Simulation summary

Crystal  Symmetry  Case  Theory  Remark  Nearest Cl–Ru separation [Å]  Nearest Cl–O separation [Å]  off-centre distance of chlorine from the closest ideal oxygen site (vacated) [Å]
ruthenium(IV) oxide  P4_2/mnm, No. 136  interstitial chlorine atom, most stable site, Cl takes a site of O and pushes that atom out, Cl next to 3 Ru and 8 O, host O displaced off the lattice sites  r2SCAN meta-GGA  run without spin, though r2SCAN would give the crystal moments  2.20  2.71  0.00